Calculated properties

[r2SCAN+rVV10] GeBiSb3Se7 in P3m1: hole mass (harmonic mean over directions) = 0.212 m_e